Simulation summary

interstitial F atom in the subsurface layers of the Si/Ti-terminated TiSi(210) slab, axes b < c < a, the most weakly bound atom of an adsorbed layer of 10.3 F atoms/nm² (10 per cell), with the others left on the surface, most stable site 2.15 to 4.3 Å deep / r2SCAN+rVV10 on rescaled rev-vdW-DF2 geometries (remark: the same calculation in rev-vdW-DF2 missed its lab check on pure metals; reference state: metastable, as a structure with a displaced host atom lies lower) / energy relative to F on the surface 2.52 eV
F in a subsurface interstitial site below the N-terminated (10-11) face of TaN in the ε phase, 4 F adatoms per cell (4.8 nm⁻²), the most weakly bound one moved to its preferred site between 2.15 and 4.3 Å deep while the rest remain adsorbed / BEEF-vdW on rescaled rev-vdW-DF2 geometries (remark: the same calculation in rev-vdW-DF2 missed its lab check on pure metals) / energy relative to F on the surface 3.38 eV
subsurface interstitial F under the Si-terminated hexagonal MoSi2(10-11) surface, the most weakly bound atom of an adsorbed layer of 9.8 F atoms/nm² (7 per cell), with the others left on the surface, most stable site up to 2.15 Å deep / r2SCAN+rVV10 on rescaled rev-vdW-DF2 geometries (remark: the same calculation in rev-vdW-DF2 missed its lab check on pure metals; a whole plane shifted sideways, so it may depend on the slab's size; reference state: metastable, as a structure with a displaced host atom lies lower) / energy relative to F on the surface 4.18 eV
subsurface F (interstitial) at stepped Mo(321), 6 F adatoms per cell (10.8 nm⁻²), the most weakly bound one moved to its preferred site between 2.15 and 4.3 Å deep while the rest remain adsorbed / RPBE on rescaled rev-vdW-DF2 geometries (remark: the same calculation in rev-vdW-DF2 missed its lab check on pure metals) / energy relative to F on the surface 5.25 eV